Within DFT (r2SCAN), rhombohedral InGaZnO4 in R3m, no. 160 (+1% (10-10) biaxial strain) is found to have a unit-cell parameter c of 26.07 Å, a mass per unit volume of 6.292 g/cm³, an average nearest-neighbor distance of 1.991 Å, a shortest In–neighbor distance in the first coordination shell of 2.185 Å, a longest In–neighbour distance in the first coordination sphere of 2.208 Å and a relative change in the (10-10) interplanar spacing of -1.054 %. Experiment gives InGaZnO4 (amorphous) a density of 5.9 g/cm³ (film, X-ray reflectivity).
Within DFT (r2SCAN), Mg2Sc2Cu in I4/mmm (-1% uniaxial strain along [100]) (remark: doubtful: two programs disagree under PBEsol) is found to have a unit-cell parameter c of 19.42 Å.
Within DFT (PBEsol), tetragonal GaNbO4 in I-4, no. 82 (uniaxial [110] strain of -1%) is found to have a unit-cell parameter c of 8.468 Å, a mass per unit volume of 2.516 g/cm³, an average nearest-neighbor distance of 1.822 Å, a shortest O–neighbor distance in the first coordination shell of 1.820 Å and a longest O–neighbour distance in the first coordination sphere of 1.831 Å.
trigonal Ba2CN2F2 in P-3m1, no. 164 was studied in DFT (r2SCAN) (remark: doubtful: two programs disagree under PBEsol), where its unit-cell parameter c equals 8.611 Å.
Within DFT (PBEsol), trigonal ordered Si0.5Ge0.25Sn0.25 in P3m1, no. 156 (-1% (10-10) biaxial strain) is found to have a unit-cell parameter c of 6.677 Å, a mass per unit volume of 4.358 g/cm³, an average nearest-neighbor distance of 2.437 Å, a shortest Ge–neighbor distance in the first coordination shell of 2.386 Å, a longest Ge–neighbour distance in the first coordination sphere of 2.553 Å and a relative change in the (10-10) interplanar spacing of 0.712 %.
Within r2SCAN+rVV10, rhombohedral Na2MoBr6 in R-3, no. 148 (uniaxial [11-20] strain of -3%) is found to have a unit-cell parameter c of 17.98 Å, a mass per unit volume of 4.090 g/cm³, an average nearest-neighbor distance of 2.621 Å, a shortest Br–neighbor distance in the first coordination shell of 2.545 Å, a longest Br–neighbour distance in the first coordination sphere of 2.957 Å and an average transverse strain of 0.970 %.
Within DFT (r2SCAN), orthorhombic ScZrCo2 in Cmmm, no. 65 (remark: doubtful: two programs disagree under PBEsol) is found to have a unit-cell parameter c of 6.373 Å.
Within DFT (r2SCAN), hexagonal Ca2NI in P63/mmc, no. 194 (+3% (10-10) biaxial strain) is found to have a unit-cell parameter c of 14.95 Å, a mass per unit volume of 3.858 g/cm³, an average nearest-neighbor distance of 2.683 Å, a shortest Ca–neighbor distance in the first coordination shell of 2.462 Å, a longest Ca–neighbour distance in the first coordination sphere of 2.555 Å and a relative change in the (10-10) interplanar spacing of -1.397 %.